Computed values

r2SCAN meta-GGA gives BaEr₂ZnO₅ in Pnma, orthorhombic a bulk modulus of 146 GPa.
r2SCAN meta-GGA gives SrTiGe2O7 in C2 a nearest neighbours (Ge–O) of 1.72 Å, a nearest neighbours (Ti–O) of 1.90 Å and a nearest neighbours (Sr–O) of 2.39 Å.
r2SCAN meta-GGA predicts that Sc₃RuPt₂ in P-3m1, trigonal has a plasma frequency of 5.68 eV, a rms Fermi velocity of 5.80 ×10⁵ m/s, a resistivity times mean free path of 9.65 ×10⁻¹⁶ Ω m², a lowest plasma frequency of 5.63 eV, a highest plasma frequency of 5.70 eV and a resistivity times mean free path along best axis of 9.59 ×10⁻¹⁶ Ω m².
r2SCAN meta-GGA gives LaCo3Sn2 in P63/mmc a formation energy of -0.18 eV/atom.
r2SCAN meta-GGA predicts that Sc₃PbC in Pm-3m, cubic has a volume of 18.8 Å³/atom.
r2SCAN meta-GGA predicts that MnCoIrAl in F-43m, cubic has a shear modulus of 101 GPa, a Young's modulus of 256 GPa, a Poisson ratio of 0.27, a density of 10.6 g/cm³, a hydrostatic bulk modulus of 186 GPa and a universal anisotropy index of 1.1.
r2SCAN meta-GGA gives Ti₂Nb₂Ir in I4/mmm, tetragonal an interband ε2 (0.5 eV) of 80, an interband ε2 (0.75 eV) of 67, an interband ε2 (1 eV) of 54, an interband ε2 (1.25 eV) of 55, an interband ε2 (1.5 eV) of 49 and an interband ε2 (2 eV) of 26.
r2SCAN meta-GGA gives RuIr₅ in Cmmm, orthorhombic a states at Fermi level with spin-orbit coupling of 0.79 per eV per atom and a cohesive energy with spin-orbit coupling of 6.39 eV/atom.
r2SCAN meta-GGA predicts that La₂Rh₂PdSi₃ in Amm2, orthorhombic has an elastic constant (C11) of 213 GPa, an elastic constant (C12) of 93.0 GPa, an elastic constant (C13) of 97.2 GPa, an elastic constant (C22) of 200 GPa, an elastic constant (C23) of 85.6 GPa and an elastic constant (C33) of 200 GPa.
r²SCAN+rVV10 predicts that CsAg₂NbBr₈ in P-1, triclinic has a mean electron effective mass of 1.20 m_e.
r2SCAN meta-GGA predicts that ordered Ga₀.₂₅Al₀.₇₅As in P-43m, cubic has an electrons per atom (filled shells, Ga 4s) of 1.1, a band centre from the valence band top (filled shells, Ga 4s) of -6.67 eV, an electrons per atom (filled shells, Ga 4p) of 1.8, an electrons per atom (filled shells, Al 3p) of 1.7, an electrons per atom (filled shells, As 4s) of 1.4 and a band centre from the valence band top (filled shells, As 4s) of -10.78 eV.
r2SCAN meta-GGA gives ScNbSn in P4/nmm, tetragonal a nearest neighbours (Nb–Nb) of 2.89 Å, a nearest neighbours (Nb–Sn) of 2.93 Å and a nearest neighbours (Sc–Sn) of 2.95 Å.